amorphous InGaZnO4 quenched at 270 K/ps, O atom (bonded to 1 In and 2 Ga; 3.28 Å from the defect) at an O vacancy (charge 0; the missing O was bonded to 2 In and 1 Ga; nearest metals Ga at 1.7 Å, In at 2.0 Å, In at 2.5 Å, Zn at 2.9 Å and In at 3.0 Å)
functional: LAK on r2SCAN geometries
remark: such values missed their lab check; a learned potential made the glass
oxygen-17 quadrupolar coupling C_Q: 4.18 MHz

amorphous In-Zn oxide (In:Zn = 1:5), O atom (bonded to 4 Zn; 3.21 Å from the defect) (the lower in coupling of 2 such) at an O vacancy (charge 0; the missing O was bonded to 4 Zn; nearest metals Zn at 1.7 Å, Zn at 1.9 Å, Zn at 2.1 Å, Zn at 2.8 Å and Zn at 2.9 Å)
functional: LAK on r2SCAN geometries
remark: such values missed their lab check; a learned potential made the glass; it may ionize in a larger cell; the sign means little, as η is near 1
oxygen-17 quadrupolar coupling C_Q: 1.75 MHz

amorphous In-Ga-Zn oxide (In:Ga:Zn = 1:3:2), O atom (bonded to 1 In and 3 Ga; 3.33 Å from the defect) at interstitial H (charge -1; as a hydroxyl; nearest metals Zn at 2.4 Å, Zn at 2.5 Å, Ga at 2.5 Å, Zn at 2.8 Å and In at 3.1 Å)
functional: LAK on r2SCAN geometries
remark: such values missed their lab check; a learned potential made the glass; metals trap two of the electrons, and in HSE06 such forms are almost never as stable as charge +1; includes a lasting rearrangement of the glass; the sign means little, as η is near 1
oxygen-17 quadrupolar coupling C_Q: 2.53 MHz

amorphous In-Ga-Zn oxide (In:Ga:Zn = 1:2:1), O atom (bonded to 1 In, 2 Ga and 1 Zn at 2.00 to 2.10 Å), defect-free, quenched sample 1
functional: LAK on r2SCAN geometries
remark: such values missed their lab check; a learned potential made the glass; the sign means little, as η is near 1
oxygen-17 quadrupolar coupling C_Q: 2.39 MHz

amorphous In-Zn oxide (In:Zn = 1:3), O atom (bonded to 4 Zn; 3.12 Å from the defect) at an O vacancy holding one H (charge -1; as H on metal; the missing O was bonded to 1 In and 3 Zn; nearest metals Zn at 1.5 Å, Zn at 1.8 Å, In at 2.0 Å, Zn at 2.5 Å and Zn at 3.1 Å)
functional: LAK on r2SCAN geometries
remark: such values missed their lab check; a learned potential made the glass; it may ionize in a larger cell; metals trap two of the electrons, and in HSE06 such forms are almost never as stable as charge +1
oxygen-17 quadrupolar coupling C_Q: -1.84 MHz

non-crystalline In–Ga–Zn oxide with [In]:[Ga]:[Zn] = 4:2:3, O atom (bonded to 2 In and 1 Ga; 2.64 Å from the defect) at interstitial H (charge -1; as a hydroxyl; nearest metals In at 2.6 Å, In at 2.7 Å, In at 3.0 Å, Zn at 3.0 Å and In at 3.2 Å)
functional: HSE06 on r2SCAN geometries
remark: such values missed their lab check; a learned potential made the glass; metals trap two of the electrons, and in HSE06 such forms are almost never as stable as charge +1
oxygen-17 quadrupolar coupling C_Q: 5.95 MHz

amorphous In-Ga-Zn oxide (In:Ga:Zn = 3:1:2), O atom (bonded to 2 In and 1 Ga; 3.46 Å from the defect) at an O vacancy (charge 0; the missing O was bonded to 1 In, 1 Ga and 2 Zn; nearest metals Ga at 1.7 Å, In at 1.9 Å, Zn at 2.4 Å, Zn at 2.9 Å and Zn at 2.9 Å)
functional: HSE06 on r2SCAN geometries
remark: such values missed their lab check; a learned potential made the glass; includes a lasting rearrangement of the glass
oxygen-17 quadrupolar coupling C_Q: 4.74 MHz

non-crystalline In–Ga–Zn oxide with [In]:[Ga]:[Zn] = 2:1:1, O atom (bonded to 3 In and 1 Zn; to 2 In, 1 Ga and 1 Zn without the defect; 2.71 Å from the defect) at an O vacancy (charge +2; the missing O was bonded to 3 In and 1 Zn; nearest metals In at 2.2 Å, In at 2.2 Å, In at 2.4 Å, Zn at 2.9 Å and In at 3.6 Å)
functional: HSE06 on r2SCAN geometries
remark: such values missed their lab check; a learned potential made the glass; includes a lasting rearrangement of the glass
oxygen-17 quadrupolar coupling C_Q: 2.24 MHz

non-crystalline In–Ga–Zn oxide with [In]:[Ga]:[Zn] = 3:2:1, O atom (bonded to 3 In and 1 Zn; 2.89 Å from the defect) at interstitial H (charge +1; as a hydroxyl; nearest metals Ga at 2.4 Å, In at 2.6 Å, Zn at 2.6 Å, Ga at 2.8 Å and In at 3.1 Å)
functional: LAK on r2SCAN geometries
remark: such values missed their lab check; a learned potential made the glass
oxygen-17 quadrupolar coupling C_Q: 1.37 MHz

amorphous In2O3, O atom (bonded to 4 In; 3.28 Å from the defect) at interstitial H (charge -1; as a hydroxyl; nearest metals In at 2.6 Å, In at 2.7 Å, In at 2.7 Å, In at 2.8 Å and In at 2.9 Å)
functional: HSE06 on r2SCAN geometries
remark: such values missed their lab check; a learned potential made the glass; it may ionize in a larger cell; metals trap two of the electrons, and in HSE06 such forms are almost never as stable as charge +1
oxygen-17 quadrupolar coupling C_Q: 1.67 MHz

In-Zn-O in the amorphous phase (In:Zn at. ratio 5:1), O atom (bonded to 4 In at 2.17 to 2.48 Å), non-defective cell, melt-quench realization 1
functional: HSE06 on r2SCAN geometries
remark: such values missed their lab check; a learned potential made the glass
oxygen-17 quadrupolar coupling C_Q: -2.13 MHz

In-Ga-O in the amorphous phase (In:Ga at. ratio 1:1), O atom (bonded to 4 In; 2.67 Å from the defect) at an O vacancy (charge +2; the missing O was bonded to 2 In and 1 Ga; nearest metals In at 2.1 Å, Ga at 2.5 Å, In at 2.6 Å, In at 3.2 Å and In at 3.3 Å)
functional: HSE06 on r2SCAN geometries
remark: such values missed their lab check; a learned potential made the glass; includes a lasting rearrangement of the glass
oxygen-17 quadrupolar coupling C_Q: 3.03 MHz

non-crystalline In–Ga–Zn oxide with [In]:[Ga]:[Zn] = 5:1:3, O atom (bonded to 4 In; to 3 In and 1 Zn without the defect; 2.59 Å from the defect) at an O vacancy holding two H (charge 0; as two H on metals; the missing O was bonded to 3 In and 1 Zn; nearest metals In at 2.0 Å, In at 2.5 Å, Zn at 2.5 Å, In at 2.7 Å and In at 2.8 Å)
functional: LAK on r2SCAN geometries
remark: such values missed their lab check; a learned potential made the glass; includes a lasting rearrangement of the glass
oxygen-17 quadrupolar coupling C_Q: 3.63 MHz